DFT results

DFT-r2SCAN predicts that Co1 Pd2 Te2 (space group #166) has an atomic volume of 22.0 Å³ per atom.
DFT-r2SCAN predicts that CuMnO4 (space group C2/c) has a calculated density of 3.57 g/cc, an E_hull (compound itself excluded from the hull) of 165 meV per atom, a cohesive energy Ec of 4.18 eV per atom and an electronic DOS g(EF) of 0.01 per eV per atom.
DFT-r2SCAN predicts that B3 O6 Si1 (space group #174) has an E_form of -2.50 eV per atom.
r2SCAN+rVV10 gives Ni4MnS4 (space group P-42m) a calculated density of 4.86 g/cc, an E_hull (compound itself excluded from the hull) of 134 meV per atom, a cohesive energy Ec of 4.40 eV per atom and an electronic DOS g(EF) of 0.35 per eV per atom.
DFT-PBE predicts that Ca2 Gd1 Mg2 (space group #139) has a calculated density of 2.95 g/cc, an E_hull (compound itself excluded from the hull) of 12 meV per atom, a cohesive energy Ec of 2.17 eV per atom and an electronic DOS g(EF) of 1.19 per eV per atom.
DFT-PBE predicts that As1 Cs2 Na1 O4 (space group #11) has a calculated density of 4.37 g/cc, an E_hull (compound itself excluded from the hull) of -11 meV per atom and a cohesive energy Ec of 3.94 eV per atom.
DFT-HSE06 gives ScOCl (space group Pmmn) a theoretical band-gap energy of 6.00 eV.
DFT-r2SCAN predicts that As2 Cd1 Te2 (space group #20) has a net magnetization of 0.00 μ_B/atom.
r2SCAN+U predicts that Cl6 Mg1 Mn2 (space group #58) has a highest magnetic moment on any atom of 4.50 μ_B, a μ_0M_s of 0.00 T and an energy of the lowest non-ferromagnetic order relative to the ferromagnetic state of -15 meV per magnetic atom.
DFT-r2SCAN gives Fe3CoAs (space group R3m) an atomic volume of 11.9 Å³ per atom.
DFT-HSE06 gives Ba2LuBiO6 (space group Fm-3m) a theoretical band-gap energy of 3.43 eV.
DFT-HSE06 predicts that Bi1 Li2 Na1 (space group #225) has a theoretical Eg^dir of 1.13 eV.